First-principles data

Formula; Space group; Functional; Bulk modulus [GPa]; measured
V2O5 (vanadia); P-4m2; r2SCAN+U; 71; V2O5 (Pmmn): bulk modulus = 50 GPa
ordered GeSe0.5S0.5; R3m; r2SCAN+rVV10; 34; -
MgMo2O4; Fd-3m; r2SCAN+U; 158; -
Sc2SbTe; R-3m; r2SCAN meta-GGA; 67; -